Computed values

We ran r2SCAN+rVV10 on Ru3 cluster on Cu(100) (most stable structure that is 3D or stands on the surface) (remark: the heaped form may be barely stable, or a saddle) and found that its shortest Ru-Ru distance within the cluster is 2.36 Å, its shortest distance to a surface Cu atom is 2.50 Å, its net Bader charge on the cluster is -0.01 e, its net Hirshfeld spin moment on the cluster is 5.8 μB and its adhesion energy against the free cluster frozen in this shape (positive if bound) is 6.05 eV.
When the cleavage of the Si–N bond by aqueous OH⁻ in the Si(NH2)3-NHCH3 cluster model of SiCN (3 additional explicit water molecules, 1 M etchant, associative mechanism) is calculated with r2SCAN-D4/SMD//B3LYP-D4 (remark: this method missed its lab check; the change with temperature is unreliable; ωB97M-V's Si-N barriers are far below those from measured etch rates), the log10 of the Eyring rate per bond in s⁻¹ (80 °C, 1 mol/L of etchant) is 0.8.
When a single layer of In2S3 adopting an α-In2Se3-type lattice (at +1% biaxial strain, in a form that is polar, but stacked as AbBaC, on the polar form's lattice) is calculated with LDA (remark: not checked against measurements), the energy relative to the polar form is 6.40 meV per 5-atom cell.
When an isolated pair of neutral Ni and Zn atoms (lowest electronic state found, relative to the separate atoms) is calculated with scalar-relativistic ωB97M-V (remark: not checked against measurements), the interaction energy (0.6 Å apart) is 692.6 eV, the interaction energy (0.7 Å apart) is 411.9 eV, the interaction energy (0.8 Å apart) is 248.8 eV, the interaction energy (0.9 Å apart) is 149.7 eV, the interaction energy (1 Å apart) is 91.73 eV and the interaction energy (1.1 Å apart) is 57.08 eV.